Formula	System	Theory	Remark	Result
(001)-oriented polar orthorhombic Hf0.5Zr0.5O2 (space group Pca2_1) between short-circuited (110)-oriented tungsten electrodes	8 cation planes thick, ordered alloy, bcc W strained to fit the film, abrupt single-domain model, polarization counted from cubic fluorite, with Zr in place of all the outermost cations at its top interface	RPBE on r²SCAN+rVV10 geometries	not checked against measurements	ΔΦ_Bn (mean of top and bottom interfaces, up minus down polarization) 0.02 eV; excess energy of the P↑ state over the P↓ state -0.02 J/m2
a shorted capacitor of wurtzite Al0.67Sc0.33N (0001) between Ti-ended TiN(111) electrodes	8 cation planes thick, ordered alloy with zigzag chains of the rarer cation, rock-salt TiN strained to fit the film, abrupt single-domain model, with W in place of the metal of the electrode's first plane at its top interface	TASK on r²SCAN+rVV10 geometries	not checked against measurements; the electrode is strained by up to 5.6%; an electrode reconstructed	ΔΦ_Bn (mean of top and bottom interfaces, up minus down polarization) -0.18 eV